Simulation summary

With SCAN, we obtain for PbNdV2O5 (P4/mmm) a mean density of states in a window of roughly ±0.2 eV centred on EF of 0.833 states/eV per atom, a spin polarization near the Fermi level of 86.83 % and a largest single-site spin moment (m_max) of 2.825 μ_B.

Calculations on theta-TaN (P-6m2) with DFT (PBEsol) yield a mean density of states in a window of roughly ±0.2 eV centred on EF of 0.036 states/eV per atom, a Voigt–Reuss–Hill shear modulus of 256.1 GPa, a Young's modulus E in the Hill approximation of 622.6 GPa, an elastic tensor component C11 of 673.6 GPa, an elastic tensor component C12 of 218.8 GPa and an elastic tensor component C13 of 161.9 GPa. Measurements on TaN (hexagonal) find a Young's modulus of 590 GPa.

Calculations on IrAl₅ (C2/m, no. 12) with DFT (PBE) yield a mean density of states in a window of roughly ±0.2 eV centred on EF of 0.332 states/eV per atom.

With DFT-LDA, we obtain for FeNbSe₄ (P6̄m2, no. 187) ((0001) biaxial strain, ε = -1.2%) a mean density of states in a window of roughly ±0.2 eV centred on EF of 0.714 states/eV per atom, a spin polarization near the Fermi level of -12.23 % and a largest single-site spin moment (m_max) of 1.503 μ_B.

With DFT (PBE), we obtain for Ti₃Sn (Pm3̄m, no. 221) a mean density of states in a window of roughly ±0.2 eV centred on EF of 1.424 states/eV per atom and an average band velocity magnitude at EF of 1.841 10⁵ m/s.

With TPSS, we obtain for Sb2GaP2As (Imm2) (on the lattice of In2GaP2As) a mean density of states in a window of roughly ±0.2 eV centred on EF of 0.551 states/eV per atom.

Calculations on SnPb₂SiGe₄ (Amm2, no. 38) (under biaxial strain of +1.5% in the (010) plane, other dimensions fixed) with LAK (remark: doubtful: the average over energy may be far from the value at the Fermi level itself, and can even change the other way) yield a mean density of states in a window of roughly ±0.2 eV centred on EF of 0.066 states/eV per atom.

Calculations on HfNbCN (R3m, no. 160) (-1.5% [0001] uniaxial strain, lateral dimensions fixed) with DFT (r2SCAN) yield a mean density of states in a window of roughly ±0.2 eV centred on EF of 0.320 states/eV per atom and an average band velocity magnitude at EF of 6.838 10⁵ m/s.

Calculations on caesium (Im3̄m, no. 229) with DFT (PBEsol) yield a mean density of states in a window of roughly ±0.2 eV centred on EF of 1.282 states/eV per atom and an average band velocity magnitude at EF of 5.312 10⁵ m/s.

Calculations on SrCu₂Sb₂ (P3̄m1, no. 164) with DFT-LDA yield a mean density of states in a window of roughly ±0.2 eV centred on EF of 0.504 states/eV per atom.

Calculations on fcc iridium (Fm3̄m, no. 225) with AM05 yield a mean density of states in a window of roughly ±0.2 eV centred on EF of 0.936 states/eV per atom and an average band velocity magnitude at EF of 7.737 10⁵ m/s.

Calculations on HfW₂MoSi₄ (Pmmm, no. 47) (under 10 GPa) with DFT (r2SCAN) yield a mean density of states in a window of roughly ±0.2 eV centred on EF of 0.508 states/eV per atom.

Calculations on LiSbS₂ (Pmmm, no. 47) (under 4 GPa) with DFT (r2SCAN) yield a mean density of states in a window of roughly ±0.2 eV centred on EF of 0.296 states/eV per atom and an average band velocity magnitude at EF of 5.517 10⁵ m/s.

Calculations on PdNi₂ (P6₃/mmc, no. 194) with WC yield a mean density of states in a window of roughly ±0.2 eV centred on EF of 1.983 states/eV per atom, a spin polarization near the Fermi level of -70.75 % and a largest single-site spin moment (m_max) of 0.677 μ_B.

With DFT (PBE), we obtain for KVSe₂ (R3m, no. 160) a mean density of states in a window of roughly ±0.2 eV centred on EF of 1.068 states/eV per atom, an average band velocity magnitude at EF of 0.933 10⁵ m/s, a spin polarization near the Fermi level of 100 % and a largest single-site spin moment (m_max) of 1.936 μ_B.

Calculations on rocksalt scandium monosulphide with PW91 yield a mean density of states in a window of roughly ±0.2 eV centred on EF of 0.541 states/eV per atom and an average band velocity magnitude at EF of 7.179 10⁵ m/s.

With r2SCAN+rVV10, we obtain for BaHf₃O₆ (P4/mmm, no. 123) a mean density of states in a window of roughly ±0.2 eV centred on EF of 0.467 states/eV per atom.

With rSCAN, we obtain for V₃Pb (P6₃/mmc, no. 194) (at the lattice parameters of V₃Sn) a mean density of states in a window of roughly ±0.2 eV centred on EF of 1.172 states/eV per atom.

Calculations on rhombohedral chromium sesquiselenide (R3̄, no. 148) ((0001) biaxial strain, ε = +2.4%) with WC (remark: doubtful) yield a mean density of states in a window of roughly ±0.2 eV centred on EF of 0.185 states/eV per atom and a spin polarization near the Fermi level of 94.22 %.

Calculations on Ni₆In₂BiSb (Pmm2, no. 25) with SCAN yield a mean density of states in a window of roughly ±0.2 eV centred on EF of 0.556 states/eV per atom.

Calculations on HfTi₃N₄ (R3̄m, no. 166) (+1% [0001] uniaxial strain) with SCAN yield a mean density of states in a window of roughly ±0.2 eV centred on EF of 0.371 states/eV per atom.

Calculations on Ru₂RhNiAl₄ (R3̄m, no. 166) (-1% [0001] uniaxial strain) with DFT (PBE) yield a mean density of states in a window of roughly ±0.2 eV centred on EF of 0.192 states/eV per atom, a strain energy of 1.243 meV per atom and a uniaxial stress (tension positive) of -3.104 GPa.

Calculations on NbTaC₂ (P4/mmm, no. 123) with optB86b-vdW yield a mean density of states in a window of roughly ±0.2 eV centred on EF of 0.340 states/eV per atom and an average band velocity magnitude at EF of 8.485 10⁵ m/s.

With DFT-LDA, we obtain for Li5HfNAs2 (P4/mmm) a mean density of states in a window of roughly ±0.2 eV centred on EF of 0.097 states/eV per atom.

Calculations on Ir₃Si (Pm3̄m, no. 221) (at the lattice parameters of Ni₃Si) with DFT (r2SCAN) yield a mean density of states in a window of roughly ±0.2 eV centred on EF of 0.651 states/eV per atom and an average band velocity magnitude at EF of 4.078 10⁵ m/s.

With PBE+D3(BJ), we obtain for Al2B2N3P (P3m1) a mean density of states in a window of roughly ±0.2 eV centred on EF of 0.224 states/eV per atom.

Calculations on Mn₂CoO₃ (Immm, no. 71) (under biaxial strain of -2.4% in the (001) plane, other dimensions fixed) with DFT (PBEsol) yield a mean density of states in a window of roughly ±0.2 eV centred on EF of 0.517 states/eV per atom, a spin polarization near the Fermi level of 3.19 %, a largest single-site spin moment (m_max) of 3.913 μ_B, a strain energy of 13.71 meV per atom and an average in-plane normal stress (+ tensile, − compressive) of -9.347 GPa.

With DFT (r2SCAN), we obtain for W₆Mo (R3̄, no. 148) (under biaxial strain of +4.5% in the (0001) plane, other dimensions fixed) (remark: doubtful) a mean density of states in a window of roughly ±0.2 eV centred on EF of 0.397 states/eV per atom.

Calculations on In (Fm-3m) with DFT (PBEsol) yield a mean density of states in a window of roughly ±0.2 eV centred on EF of 0.452 states/eV per atom, an average band velocity magnitude at EF of 14.63 10⁵ m/s, an elastic tensor component C11 of 43.80 GPa, an elastic tensor component C12 of 44.44 GPa and an elastic tensor component C44 of 10.35 GPa.

Calculations on B2 TiRu (under 4 GPa) with PBEsol+SOC yield a mean density of states in a window of roughly ±0.2 eV centred on EF of 0.260 states/eV per atom and an average band velocity magnitude at EF of 7.015 10⁵ m/s.

With DFT (r2SCAN), we obtain for HfTi₃ (P4/mmm, no. 123) a mean density of states in a window of roughly ±0.2 eV centred on EF of 1.606 states/eV per atom.

Calculations on 1T-platinum ditelluride ((101̄0) biaxial strain, ε = +2%) with r2SCAN+rVV10 yield a mean density of states in a window of roughly ±0.2 eV centred on EF of 0.400 states/eV per atom.